First-principles data

r²SCAN+rVV10 predicts that Cl6 Gd1 Sc1 (C2) has a volume of 28.2 Å³ per atom.
DFT (r2SCAN) gives K1 N1 O3 Si2 (P6_322) an electron density of states mass of 0.48 m_e, an effective density of conduction states at 300 K of 8.3e+18 per cm³, a distance to the next conduction band of 1.65 eV, a hole mass of 2.6 m_e, a hole density of states mass of 7.9 m_e and an effective density of valence states at 300 K of 5.6e+20 per cm³.
DFT (r2SCAN) gives As2 Ba1 La1 Pt2 (P-3m1) a quadrupole coupling size (La) of 9.66 MHz, a highest NQR line (La) of 2.07 MHz, a field gradient Vzz (As) of -15.4 ×10²¹ V/m², a field gradient's asymmetry (As) of 0.00, a quadrupole coupling size (As) of 116 MHz and a highest NQR line (As) of 57.9 MHz.
DFT (r2SCAN) predicts that Ag1 B1 Ti1 (R3m) has an energy of formation of -0.51 eV per atom.
r²SCAN+rVV10 gives Be1 Cd3 Te4 (P-43m) a mean Bader charge (Cd) of 0.59 e, a mean Bader charge (Be) of 1.55 e and a mean Bader charge (Te) of -0.83 e.
DFT (r2SCAN) predicts that La2AgAl (P4/mmm) has a nearest neighbours (La–Al) of 3.29 Å and a nearest neighbours (La–Ag) of 3.32 Å.
r²SCAN+rVV10 shifted to the HSE06 gap gives Tl2PmTbSe4 (P2/m) a refractive index at long wavelengths of 2.74, an electronic permittivity of 7.48, a refractive index at 589 nm of 3.00, a birefringence at long wavelengths of 0.067, a birefringence at 589 nm of 0.087 and an onset of direct absorption at 1 per μm of 2.73 eV.
r²SCAN shifted to the HSE06 gap gives KCu(HSeO3)2Br (P2/c) an onset of direct absorption at 1 per μm of 3.39 eV, a computed onset above band gap of 0.05 eV, an onset of direct absorption at 10 per μm of 5.36 eV, a direct absorption at 589 nm of 0.00 per μm and an efficiency of an ideal solar cell 0.5 μm thick by direct absorption of 1.1 %.